LaPd9In2 (space group P4/mmm); r²SCAN; wavelength of the reflectance dip: 610 nm; reflectance R(λ_dip): 54 %
La5Pt4Au (space group #71); r²SCAN; wavelength of the reflectance dip: 480 nm; reflectance R(λ_dip): 11 %
RuB (space group #109); r²SCAN; wavelength of the reflectance dip: 650 nm; reflectance R(λ_dip): 47 %
YScPt2 (space group #123); r²SCAN; wavelength of the reflectance dip: 400 nm; reflectance R(λ_dip): 20 %